DFT results

Cd<sub>3</sub>SbBr<sub>3</sub> (space group Pm), Li<sub>Cd</sub> (site 1 of 3), 1 in 12 by r2SCAN (remark: doubtful) => substitutional energy -1.02 eV
Pd<sub>13</sub>Te<sub>3</sub> (space group Fd-3m), P<sub>Te</sub> (site 1 of 2), 1 in 6 by r2SCAN => average DOS within approximately ±0.4 eV of the Fermi level 0.559 states/eV per atom